According to r²SCAN+rVV10, the band of the rock of CH3 bonded to Al and Mo (mixed with the rock of CH3 bonded to Al; the lower in wavenumber of 2 such; one mode per cell) at the reacting site after the step AlMe3 → AlMe2* + Me* on bare Mo(110) (1.1 nm² cell) (remark: the product may have lower forms) has a contribution of the assigned motion to the band of 72 %.
At the RPBE on rescaled r²SCAN geometries level, (111) cleavage through a layer of substitutional S on Cu sites in Cu (copper) (Fm-3m) (S areal density 18.09 nm⁻², i.e. 1 per 2D primitive cell, uncharged cell, interlayer spacing 2.06 Å at the cut) (remark: the same calculation in r2SCAN missed its lab check) shows a change in relaxed cleavage energy per sulfur atom (energy of segregation from the crystal to the cleaved surface, negative means embrittlement) of -0.67 eV and a relative change in relaxed W_sep vs. the pure crystal of -82.8 %.
According to ωB97X-D3(BJ), the gas-phase protolysis Pt(MeCp)(CH3)2Cl + HCl → Pt(MeCp)(CH3)Cl2 + CH4 has a Pt-Cl distance (new bond, first product) of 2.31 Å, a Mayer bond order of the first product's new platinum–chlorine bond of 0.82, a Hirshfeld atomic charge of platinum in product 1 of 0.50 e, a H–C internuclear separation for the new bond in the second-listed product of 1.10 Å and a second-product Mayer bond order for the newly created H–C bond of 1.00.
At the harmonic transition-state theory on rev-vdW-DF2 level, the reaction Al(hfac)Cl2* → AlCl2* + hfac* on Al/Cu-terminated η2-CuAl(001) (axes b < c < a) (hfac: hexafluoroacetylacetonate) (remark: this method missed its lab check on barriers) shows a log10 kf(200 °C) in s⁻¹ of -2.0, a log10 kf(300 °C) in s⁻¹ of 0.7, a log10 kf(400 °C) in s⁻¹ of 2.7, a lg(k_rev/s⁻¹) at 300 °C, site-normalised, unit coverages of 6.6 and a base-10 logarithm of the reactive sticking coefficient at 300 °C of 0.0.
At the LAK on r²SCAN geometries level, an H atom (neighbours Zn at 1.64 Å (which has 3 O), In at 2.07 Å (5 O); nearest O at 2.49 and 2.58 Å) at an O vacancy holding one H (charge -1; as H on metal; the missing O was bonded to 2 In and 2 Zn; nearest metals Zn at 1.9 Å, In at 1.9 Å, Zn at 2.1 Å, In at 2.4 Å and Zn at 2.7 Å) in amorphous In-Zn oxide (In:Zn = 1:3) (remark: such values missed their lab check, which had only other elements; a learned potential made the glass; it may ionize in a larger cell; metals trap two of the electrons, and in HSE06 such forms are almost never as stable as charge +1) shows a C_Q (e²qQ/h) of ²H of 0.069 MHz and an electric field gradient asymmetry parameter of 0.07.
At the r²SCAN+rVV10 level, a wurtzite Al0.75Sc0.25N(0001) thin-film capacitor with its top and bottom V(110) electrodes shorted together (8 cation planes thick, ordered alloy with zigzag chains of the rarer cation, bcc V strained to fit the film, single domain, at the interface that the polarization points toward) (remark: not checked against measurements; the electrode is strained by up to 5.3%; an interface reacted) shows a distance between the film's outermost cation plane and the first electrode plane of 2.34 Å, a first-layer buckling of the electrode of 0.66 Å, a Bader charge per unit area of the electrode half nearer the interface of 3.85 e/nm², an average net charge on the film's outermost nitrogen atoms from Bader analysis of -2.13 e and a maximum protrusion of film nitrogen beyond the film's outermost cations of 2.18 Å.
According to ωB97X-D3(BJ), gaseous SeCl(NEt2) (name: chloro(diethylamido)selenium) has a zero-point energy correction of 3.858 eV.
According to HSE06 ΔSCF on r²SCAN+rVV10 geometries, an N atom (in C8H24N4Ta; bonded to 2 C and Ta; N-C 1.45 Å, N-Ta 1.97 Å; one of 3 alike) of the adsorbed product of the step Ge-H* + Ta(NMe2)5 → Ge-Ta(NMe2)4* + HNMe2 on H-terminated Ge(100)-(2×1) (one H per dimer atom) (adsorbed at an areal density of 0.78/nm²) (remark: not checked against measurements; the product may have lower forms) has a core-level N 1s binding-energy shift relative to N bonded to 2 C and Ta in gaseous Ta(NMe2)5, a mean over 5 such atoms of 0.38 eV.
At the PBE0-D3(BJ) on r²SCAN+rVV10 geometries level, one N2 molecule in a-Sc2O3 (most stable location in one simulation box, center-to-nearest-atom distance in undisturbed glass: 2.39 Å, shortest contact: N···Sc 2.44 Å) (remark: not checked against measurements; a learned potential made the glass; for the intact gas, which may also react with the glass) shows an insertion energy (from the gas phase, negative when bound) of 1.30 eV.
At the r²SCAN+rVV10 level, perovskite BaTiO3:K,Nb with 4 K_Ba and 4 Nb_Ti per 8 formula units (single special quasirandom structure, fully relaxed (zero stress), SG Cc) (remark: not checked against measurements) shows a CN_eff(K) of 11.9, a maximum deviation of potassium from its ideal crystallographic position of 0.11 Å, a mean distance between titanium and its coordinating neighbours of 1.938 Å, a min. Ti bond length of 1.789 Å, a CN_eff(Ti) of 4.8 and a maximum deviation of titanium from its ideal crystallographic position of 0.22 Å.
At the DD-RSH-CAM level, Nb on the Al site in luzonite Ga0.75Al0.25As (ordered phase of the alloy) shows a lowest thermodynamically stable charge state of 0.00 e.
According to ωB97M-V//ωB97X-D3(BJ), the gas-phase dissociation LaH(tBu)2⁻ (rearranged) → La(tBu)2 + H⁻ (remark: not checked against measurements) has a 0 K dissociation energy of 2.71 eV.
At the harmonic transition-state theory on optB88-vdW//rev-vdW-DF2 level, HCN* dissociation into CH* + N* on ScSi(010) (Sc/Si termination, c < a < b setting) (remark: the same calculation in rev-vdW-DF2 missed its lab check on barriers) shows a log10 kf(200 °C) in s⁻¹ of 3.5, a log10 kf(300 °C) in s⁻¹ of 5.1, a log10 kf(400 °C) in s⁻¹ of 6.3 and a base-10 logarithm of the reactive sticking coefficient at 300 °C of 0.0.
At the PBEsol level, the band of the bend of OH bonded to Si (the highest in wavenumber of 3 such; one mode per cell) at the reacting site after the step O-H* + SiH3(NiPr2) → O-SiH3* + HNiPr2 on a-SiO2 terminated by OH at an areal density of 4.1 nm⁻² (supercell cross-section 1.5 nm²) (remark: not checked against measurements; one small patch, and a learned potential made the glass; the product may have lower forms) shows an IR intensity per cell from the dynamic dipole normal to the surface of 16 km/mol.
At the r²SCAN+rVV10 level, wurtzite Al0.75Sc0.25N with Zn on 8.33% of the cation sites and Ti on 8.33% of the cation sites (stress-free, one quasi-random Al28Sc12Ti4Zn4N48 cell, uniform polarization reversal through the layered hexagonal structure) shows a mean anion–cation relative displacement of 1.059 Å and a mean effective charge of an anion over its switching displacement of -3.03 e.
According to DD-PBE0 on HSE06 geometries, F on the O site adjacent to Zr on the Hf site in monoclinic hafnium oxide (charge 0, spin 1/2, on the O site with 3 Hf at a mean 2.08 Å, about C1 symmetry, nucleus: Zr with 6 O at 2.13 to 2.27 Å and 1 F at 2.22 Å, part of the defect and with the most spin) (remark: hardly checked against measurements for such a metal; the orbital term is left out, and may be large; the isotropic part lacks core polarization) has an axial hyperfine parameter b of ⁹¹Zr (defined by A∥ = a + 2b) of -16.7 MHz.